Calculated properties

r2SCAN gives Ba3AsBr3 (Pm-3m, no. 221) (in the unit cell of Sr3AsBr3) a calculated Eg^dir of 0.741 eV.
PET-MAD-S 1.6 (machine-learned potential) predicts that Pb3SeTe2 (Immm, no. 71) (in the unit cell of Ba3SeTe2) (remark: without LO-TO splitting) has a highest phonon wavenumber at q = 0 (without LO–TO splitting) of 74 cm-1.
PBEsol gives B3AlP3Sb (Cm, no. 8) a K0 of 122 GPa.
r2SCAN predicts that TiV2Ga3 (Cmmm, no. 65) has an a-axis lattice constant of 3.792 Å, a lattice constant b of 11.30 Å, a lattice constant c of 3.993 Å, a density of 6.966 g/cm³, a mean nearest-neighbour (NN) spacing of 2.643 Å and a shortest Ga–neighbor distance in the first coordination shell of 2.651 Å.
revTPSS gives Hf3Si2 (P4/mbm) (-1% biaxial strain in the (001) plane) a density of electronic states g(E) within roughly 0.2 eV on either side of the Fermi level of 0.691 states/eV per atom.
PBEsol+D3(BJ) gives Ga4TeS3 (P3m1, no. 156) (-2.25% (0001) biaxial strain) a calculated VBM–CBM gap of 0.0 eV.
LDA gives AgZn2AlSO3 (Cm, no. 8) an average volume per atom of 13 A^3/atom.
rev-vdW-DF2 gives Al3As3Si3SeS2 (P31m, no. 157) an enthalpy of formation of -0.5 eV/atom.
HSE06 gives SrCaIr2Si2 (P4mm, no. 99) (remark: without LO-TO splitting) a highest phonon wavenumber at q = 0 (without LO–TO splitting) of 387 cm-1.
PBEsol predicts that YAl2N3 (Imm2, no. 44) has an average volume per atom of 13 A^3/atom.
PBEsol gives PbLaAgSeTe2 (Cmcm) a harmonic average of the effective mass of holes over crystal directions of 0.554 m₀, a shear modulus (VRH average) of 16.05 GPa, an isotropic Young's modulus in the Voigt–Reuss–Hill (VRH) scheme of 43.31 GPa, a Poisson's ratio (Voigt–Reuss–Hill average) of 0.349 and a polycrystalline longitudinal sound velocity of 3.021 km/s.
r2SCAN gives Ni2PtPd (P4/mmm, no. 123) a density of 13.37 g/cm³, a mean nearest-neighbour (NN) spacing of 2.610 Å, an a-axis lattice constant of 3.829 Å, a lattice constant c of 3.548 Å and a Ni-site bond length averaged over the 12 nearest neighbours of 2.643 Å.